DFT results

NaTl₂BiF₆ [C2/c, monoclinic] | DFT (r2SCAN) | mass density: 7.10 g/cm^3 | energy above the convex hull of competing phases: 19 meV/atom | energy of cohesion: 3.67 eV per atom
Sc₂MoOs₃ [P-3m1, trigonal] | r2SCAN+rVV10 | mass density: 13.36 g/cm^3 | energy of cohesion: 7.03 eV per atom | Fermi-level density of states: 0.196 per eV per atom
Heusler Ru₂TaAl [Fm-3m, cubic] | DFT (r2SCAN) | mass density: 11.73 g/cm^3 | energy above the convex hull of competing phases: -205 meV/atom | energy of cohesion: 6.87 eV per atom | Fermi-level density of states: 0.01 per eV per atom
Ti5WO13 [P-1] | DFT (r2SCAN) | mass density: 5.15 g/cm^3 | energy above the convex hull of competing phases: 23 meV/atom | energy of cohesion: 6.69 eV per atom
AlSi₄C₄N [Pmn2₁, orthorhombic] | r2SCAN+rVV10 | mass density: 3.24 g/cm^3 | energy above the convex hull of competing phases: 16 meV/atom | energy of cohesion: 6.44 eV per atom
Pt₂S₅ [Pmmm, orthorhombic] | r2SCAN+rVV10 | mass density: 6.71 g/cm^3 | energy above the convex hull of competing phases: 308 meV/atom | energy of cohesion: 4.02 eV per atom | Fermi-level density of states: 0.45 per eV per atom
ilmenite-type ZnGeO3 [R-3] | DFT (r2SCAN) | mass density: 6.26 g/cm^3 | energy above the convex hull of competing phases: 16 meV/atom | energy of cohesion: 4.53 eV per atom
RuSi2 [Cmce] | DFT (r2SCAN) | mass density: 6.25 g/cm^3 | energy above the convex hull of competing phases: -46 meV/atom | energy of cohesion: 5.77 eV per atom
Bi₄Sb₂Te₃ [P-3m1, trigonal] | r2SCAN+D4 | mass density: 8.01 g/cm^3
YTc2 [Pnnm], no spin | DFT (r2SCAN) | mass density: 8.53 g/cm^3 | energy of cohesion: 5.69 eV per atom | Fermi-level density of states: 0.98 per eV per atom
Hf₂ZrB₄ [Immm, orthorhombic] | DFT (r2SCAN) | mass density: 9.90 g/cm^3 | energy above the convex hull of competing phases: 19 meV/atom | energy of cohesion: 7.08 eV per atom | Fermi-level density of states: 0.24 per eV per atom
ScIn6Sn [P4/mmm] | DFT (r2SCAN) | mass density: 7.14 g/cm^3 | energy above the convex hull of competing phases: 61 meV/atom | energy of cohesion: 2.85 eV per atom | Fermi-level density of states: 0.54 per eV per atom
AgMgBe₂AlTe₅ [C2, monoclinic] | r2SCAN+rVV10 | mass density: 4.93 g/cm^3 | energy above the convex hull of competing phases: 40 meV/atom | energy of cohesion: 3.41 eV per atom
LuSc₃Ir₄ [Im-3m, cubic] | DFT (r2SCAN) | mass density: 13.11 g/cm^3 | energy above the convex hull of competing phases: 20 meV/atom | energy of cohesion: 6.69 eV per atom | Fermi-level density of states: 0.23 per eV per atom
Bi₄Se₅S [P2₁/m, monoclinic] | r2SCAN+rVV10 | mass density: 7.49 g/cm^3 | energy above the convex hull of competing phases: 13 meV/atom | energy of cohesion: 3.11 eV per atom
MnFeAl4N6 [R3m] | DFT (r2SCAN) | mass density: 3.95 g/cm^3 | energy above the convex hull of competing phases: 57 meV/atom | energy of cohesion: 5.40 eV per atom | Fermi-level density of states: 0.14 per eV per atom
rock-salt SnS [Fm-3m] | rev-vdW-DF2 | mass density: 5.09 g/cm^3 | energy above the convex hull of competing phases: 40 meV/atom | Fermi-level density of states: 0.01 per eV per atom [measured: SnS (herzenbergite, Pnma): density 5.22 g/cm³]
In₄GeTe₅ [I4/m, tetragonal] | r2SCAN+rVV10 | mass density: 6.71 g/cm^3 | energy above the convex hull of competing phases: 78 meV/atom | energy of cohesion: 3.03 eV per atom | Fermi-level density of states: 0.42 per eV per atom
Gd₉Ti₆TaO₂₈ [P1, triclinic] | DFT (r2SCAN) | mass density: 7.02 g/cm^3 | energy above the convex hull of competing phases: 23 meV/atom | energy of cohesion: 7.03 eV per atom
CsErO₂ [Pbca, orthorhombic] | r2SCAN+rVV10 | mass density: 6.18 g/cm^3 | energy above the convex hull of competing phases: 91 meV/atom
Cd₂Ge₂AsP₃ [P222₁, orthorhombic] | DFT (r2SCAN) | mass density: 4.83 g/cm^3 | energy above the convex hull of competing phases: 4 meV/atom | energy of cohesion: 3.03 eV per atom
Cu2SCl [R3m] | DFT (r2SCAN) | mass density: 4.36 g/cm^3 | energy above the convex hull of competing phases: -4 meV/atom | energy of cohesion: 3.48 eV per atom | Fermi-level density of states: 0.55 per eV per atom
CdZnS₂ [P-4m2, tetragonal] | DFT (r2SCAN) | mass density: 4.50 g/cm^3 | energy above the convex hull of competing phases: 20 meV/atom | energy of cohesion: 2.99 eV per atom
AgBS₂ [I-42d, tetragonal] | r2SCAN+rVV10 | mass density: 4.76 g/cm^3 | energy above the convex hull of competing phases: 11 meV/atom | energy of cohesion: 4.23 eV per atom
ZnPt₃O₇ [Pmn2₁, orthorhombic] | r2SCAN+U | mass density: 10.62 g/cm^3 | energy above the convex hull of competing phases: 14 meV/atom
TaOsSb₃ [P-4c2, tetragonal] | DFT (r2SCAN) | mass density: 11.51 g/cm^3 | energy above the convex hull of competing phases: 377 meV/atom | energy of cohesion: 4.57 eV per atom
ScRuNOF6 [Imm2] | optB86b-vdW | mass density: 3.08 g/cm^3 | energy above the convex hull of competing phases: 39 meV/atom
GdOBr [P4/nmm] | r2SCAN+rVV10 | mass density: 6.89 g/cm^3 | energy above the convex hull of competing phases: -133 meV/atom | energy of cohesion: 6.09 eV per atom
CaHfAs₂ [R-3m, rhombohedral] | DFT (r2SCAN) | mass density: 6.75 g/cm^3 | energy above the convex hull of competing phases: -135 meV/atom | energy of cohesion: 4.92 eV per atom | Fermi-level density of states: 0.11 per eV per atom
gallium orthovanadate [P-1, triclinic] | r2SCAN+U | mass density: 4.08 g/cm^3 | energy above the convex hull of competing phases: -20 meV/atom
InSbS₄ [P2/m, monoclinic] | r2SCAN+rVV10 | mass density: 4.39 g/cm^3 | energy above the convex hull of competing phases: 68 meV/atom | energy of cohesion: 3.33 eV per atom
MnFeCoGe [P4₂/mmc, tetragonal] | revTPSS | mass density: 9.01 g/cm^3 | Fermi-level density of states: 0.45 per eV per atom